Computed values

HSE06 hybrid DFT predicts that the Zn_Si substitutional defect near the amorphous SiO2–amorphous InGaZnO4 interface, model 2 (z = 1.6 Å into a-SiO2 (z = 0 at interface 2), bonding neighbors: 4 O) (remark: one site in one model) has a net spin moment, q = +1 of 1 μ_B, a d_min of the Zn atom (bond to O, q = +1) of 1.825 Å, a partial charge of the zinc atom from intrinsic atomic orbitals, charge state +1 of 1.52 e and a Hirshfeld spin on the main spin-bearing atom, O, q = +1 of 0.47 μ_B.
HSE06 hybrid DFT predicts that a Si dangling bond (backed by three C) with added S near the interface of nitrided SiO2 on the polar faces of 4H-SiC (0.7 Å into the 4H-SiC from interface 1, the Si face, (0001), of 4H-SiC against nitrided SiO2) (remark: one site in one model; its depth differs with its charge) has a net spin moment, q = -1 of 0.00 μ_B, a d_min of the S atom (bond to Si, q = -1) of 2.000 Å and a partial charge of the sulfur atom from intrinsic atomic orbitals, charge state -1 of -0.68 e.
HSE06 hybrid DFT gives P on Si's site with added H near the interface of pseudomorphic Si0.5Ge0.5 on Si(001) (3.4 Å into the Si from interface 1) (remark: one site in one model; the passivant doesn't stay bonded at the defect; its depth differs with its charge) a net spin moment, q = 0 of 0.00 μ_B.
RPBE-D3(0) on r²SCAN+rVV10 geometries gives one B atom on free-standing monolayer h-BN with a six-atom hole (one ring) whose 6 rim atoms each carry one H (at the transition state for passing through) (remark: bonds of the sheet break open; changing places with one of the sheet's atoms may be far easier) a total spin magnetic moment of 1 μ_B.
HSE06 hybrid DFT predicts that a Ge dangling bond (backed by two Si and one Ge) with N in place of the Ge near the interface of SiO2 on relaxed Si0.5Ge0.5(001) (depth in Si0.5Ge0.5 = 0.5 Å, relative to interface 2) (remark: one site in one model) has a net spin moment, q = -1 of 1 μ_B, a d_min of the N atom (bond to Si, q = -1) of 1.654 Å, a partial charge of the nitrogen atom from intrinsic atomic orbitals, charge state -1 of -1.10 e and a Hirshfeld spin on the main spin-bearing atom, Ge, q = -1 of 0.42 μ_B.
HSE06 hybrid DFT predicts that a •N≡Ga3 dangling bond with an added F, near the interface of Si3N4 on polar-face Al0.25Ga0.75N (1.0 Å from the Si3N4/N-face Al0.25Ga0.75N(000-1) interface (interface 2), on the Al0.25Ga0.75N side) (remark: one site in one model; the passivant doesn't stay bonded at the defect; the defect moves or rebonds away from this site; its depth differs with its charge) has a net spin moment, q = -2 of 0.00 μ_B, a d_min of the F atom (bond to Si, q = -2) of 1.667 Å and a partial charge of the fluorine atom from intrinsic atomic orbitals, charge state -2 of -0.58 e.
r²SCAN+rVV10 gives a single C atom on a pristine freestanding 1H-MoS2 monolayer (atom at the site where it lands) a total spin magnetic moment of 2 μ_B.
HSE06 hybrid DFT gives N substituting for O near the a-Al2O3/a-In3GaZn2O8 interface (z = 5.3 Å into a-Al2O3 (z = 0 at interface 1), bonding neighbors: 4 Al) (remark: one site in one model) a net spin moment, q = 0 of 1 μ_B, a d_min of the N atom (bond to Al, q = 0) of 1.872 Å, a partial charge of the nitrogen atom from intrinsic atomic orbitals, charge state 0 of -0.77 e and a Hirshfeld spin on the main spin-bearing atom, N, q = 0 of 0.71 μ_B.
HSE06 hybrid DFT gives an O vacancy with 2 N in place of 2 O beside it near the interface of orthorhombic HfO2(100) on amorphous SiO2 (0.7 Å from interface 1, on the orthorhombic HfO2 side) (remark: one site in one model; involves a charge at which two N have bonded as N2 or its anion; the defect moves or rebonds away from this site) a net spin moment, q = +4 of 0.00 μ_B.
HSE06 hybrid DFT predicts that V_As near the Al2O3/In0.5Ga0.5As(110) interface (0.6 Å into the In0.5Ga0.5As from interface 1, the upper (110) face of In0.5Ga0.5As against Al2O3, at a site bonded to 1 Al + 2 Ga + 1 In) (remark: one site in one model) has a net spin moment, q = -1 of 0.00 μ_B and a minimum Ga-In distance across the vacancy (q = -1) of 2.70 Å.
HSE06 hybrid DFT predicts that a gallium vacancy near the interface of Al2SiO5 with the (0001) surface of GaN (3.5 Å deep in GaN from interface 1, the Ga-polar (0001) face of GaN in contact with Al2SiO5, 4-fold N coordinated) (remark: one site in one model; the defect moves or rebonds away from this site) has a net spin moment, q = +2 of 1 μ_B, a d(N–N), shortest across the vacancy in the +2 charge state of 1.45 Å and a Hirshfeld spin on the main spin-bearing atom, N, q = +2 of 0.61 μ_B.
HSE06 hybrid DFT predicts that a Ga dangling bond (backed by three N) after O addition, near the interface of SiO2 on the polar faces of GaN (0.7 Å from the SiO2/Ga-face GaN(0001) interface (interface 1), on the GaN side) (remark: one site in one model; the passivant also bonds to other atoms) has a net spin moment, q = -1 of 0.00 μ_B, a d_min of the O atom (bond to Ga, q = -1) of 1.926 Å and a partial charge of the oxygen atom from intrinsic atomic orbitals, charge state -1 of -0.76 e.